First-principles data

Q: What does r2SCAN give for Ti₃MoIn₂ (space group Cmmm)?
A: The PDOS(EF) of titanium 3d orbitals per eV per atom of Ti is 0.60, the PDOS(EF) of molybdenum 4d orbitals per eV per atom of Mo is 0.12, the PDOS(EF) of indium 5s orbitals per eV per atom of In is 0.004 and the PDOS(EF) of indium 5p orbitals per eV per atom of In is 0.071.

Q: What does r2SCAN give for Ti4AlC3 (space group P63/mmc)?
A: The PDOS(EF) of titanium 3d orbitals per eV per atom of Ti is 0.39, the PDOS(EF) of aluminum 3p orbitals per eV per atom of Al is 0.14 and the PDOS(EF) of carbon 2p orbitals per eV per atom of C is 0.028.

Q: What does r2SCAN+rVV10 give for BaSrAg2Bi2 (space group P-3m1)?
A: The PDOS(EF) of barium 5d orbitals per eV per atom of Ba is 0.002, the PDOS(EF) of strontium 4d orbitals per eV per atom of Sr is 0.001, the PDOS(EF) of silver 4d orbitals per eV per atom of Ag is 0.001, the PDOS(EF) of bismuth 6s orbitals per eV per atom of Bi is 0.001 and the PDOS(EF) of bismuth 6p orbitals per eV per atom of Bi is 0.010.

Q: What does r2SCAN+rVV10 give for La₃Bi₂Se (space group P3̄m1)?
A: The PDOS(EF) of lanthanum 5d orbitals per eV per atom of La is 0.50, the PDOS(EF) of lanthanum 4f orbitals per eV per atom of La is 0.097, the PDOS(EF) of bismuth 6s orbitals per eV per atom of Bi is 0.003, the PDOS(EF) of bismuth 6p orbitals per eV per atom of Bi is 0.096 and the PDOS(EF) of selenium 4p orbitals per eV per atom of Se is 0.041.

Task: estimate the r2SCAN result for CaGa₂Al₂ (space group P4/nmm).
Answer: PDOS(EF) of calcium 3d orbitals per eV per atom of Ca 0.16, PDOS(EF) of gallium 4s orbitals per eV per atom of Ga 0.047, PDOS(EF) of gallium 4p orbitals per eV per atom of Ga 0.17 and PDOS(EF) of aluminum 3p orbitals per eV per atom of Al 0.12

Task: estimate the r2SCAN result for InCr₄S₈ (space group F4̄3m).
Answer: PDOS(EF) of indium 5s orbitals per eV per atom of In 0.002, PDOS(EF) of indium 5p orbitals per eV per atom of In 0.010, PDOS(EF) of chromium 3d orbitals per eV per atom of Cr 0.93 and PDOS(EF) of sulfur 3p orbitals per eV per atom of S 0.73

Task: estimate the r2SCAN result for SrRhAgGe (space group P4/nmm).
Answer: PDOS(EF) of strontium 4d orbitals per eV per atom of Sr 0.56, PDOS(EF) of rhodium 4d orbitals per eV per atom of Rh 0.31, PDOS(EF) of silver 4d orbitals per eV per atom of Ag 0.031, PDOS(EF) of germanium 4s orbitals per eV per atom of Ge 0.040 and PDOS(EF) of germanium 4p orbitals per eV per atom of Ge 0.32

Q: What does r2SCAN give for V₁₄MoRu (space group P4/mmm)?
A: The PDOS(EF) of vanadium 3d orbitals per eV per atom of V is 1.26, the PDOS(EF) of molybdenum 4d orbitals per eV per atom of Mo is 0.50 and the PDOS(EF) of ruthenium 4d orbitals per eV per atom of Ru is 0.30.